Simulation summary

| crystal | theory | remark | result |
|---|---|---|---|
| individual iron atom adsorbed on Si(111) whose outermost atoms are each terminated by one hydrogen atom | r²SCAN+rVV10 | the adatom is metastable, as it's lower once it enters or rearranges the surface; it lies within the top layers, so is no ordinary adatom | distance to the nearest Si atom (at its lowest site) 2.28 Å; height above the clean surface's outermost atom (at its lowest site) -1.83 Å; magnitude of its Hirshfeld spin moment (at its lowest site) 1.79 μB |
| single Pt atom adsorbed on clean orthorhombic NiSi(010) (Pnma axes, b shortest) | r²SCAN+rVV10 | probably depends on the cell's size; the thin slab distorts; the surface is metastable, as it has a lower form | distance to the nearest Si atom (at the easiest hop's saddle) 2.23 Å; height above the clean surface's outermost atom (at the easiest hop's saddle) 1.50 Å; Bader charge (at the easiest hop's saddle) -1.24 e; magnitude of its Hirshfeld spin moment (at the easiest hop's saddle) 0.00 μB |
| individual Cu ad-atom on Cu(100) whose topmost layer has one in four atoms replaced by Si | r²SCAN+rVV10 | the added element's arrangement is assumed | distance to the nearest Si atom (at its lowest site) 2.26 Å; height above the clean surface's outermost atom (at its lowest site) 1.45 Å; Bader charge (at its lowest site) -0.11 e; magnitude of its Hirshfeld spin moment (at its lowest site) 0.00 μB |
| single Ru adatom on W(110) with Si in a quarter of its top layer | r²SCAN+rVV10 | the added element's arrangement is assumed | distance to the nearest Si atom (at its lowest site) 2.28 Å; height above the clean surface's outermost atom (at its lowest site) 1.38 Å; Bader charge (at its lowest site) -0.93 e; magnitude of its Hirshfeld spin moment (at its lowest site) 0.51 μB |
| single Co adatom on bare CoSi2(111), ending in a Si-Co-Si trilayer | r²SCAN+rVV10 | - | distance to the nearest Si atom (at its lowest site) 2.26 Å; height above the clean surface's outermost atom (at its lowest site) 0.63 Å; Bader charge (at its lowest site) 0.01 e; magnitude of its Hirshfeld spin moment (at its lowest site) 1.68 μB |